Simulation summary

At the PBEsol+DMFT level, Mn substituting for Ti in anti-CdI2-type Ti2O (space group P-3m1) (1 in 18) shows a largest lasting moment of a d shell in the paramagnet of 4.180 μB and a largest instantaneous moment of a d shell of 4.300 μB.